Computed values

Compound	Symmetry	System	Theory	Result
tetragonal Sr₂CaAg	P4mm, #99	-	PBEsol+D3(BJ)	density of electronic states g(E) within roughly 0.2 eV on either side of the Fermi level 0.992 states/eV per atom
tetragonal Ni₂Al	I4/mmm, #139	-	HSE06	calculated electronic band gap 0.00 eV
cubic NbIr₇	Fm-3m, #225	on the lattice of ZrIr7	PBEsol+DMFT	calculated electronic band gap 0.00 eV
hexagonal ordered AgGa₀.₅Al₀.₅O₂	P-6m2, #187	-	r2SCAN	crystallographic density D_x 6.803 g/cc; mean distance to the closest neighbouring atom 1.994 angstrom; unit-cell parameter a 2.931 angstrom; lattice parameter c 24.70 angstrom; avg. NN distance at the Ag site (2 neighbors) 2.106 angstrom